Calculated properties

Task: estimate the scalar-relativistic r2SCAN result for an isolated neutral Ne–Xe atom pair (minimum-energy electronic state among those found).
Answer: energy of the next electron configuration found above the lowest (0.2 Å apart) 0.30 eV, energy of the next electron configuration found above the lowest (0.25 Å apart) 0.81 eV, energy of the next electron configuration found above the lowest (0.4 Å apart) 0.02 eV, energy of the next electron configuration found above the lowest (0.45 Å apart) 0.01 eV, energy of the next electron configuration found above the lowest (0.5 Å apart) 0.30 eV and energy of the next electron configuration found above the lowest (0.6 Å apart) 0.21 eV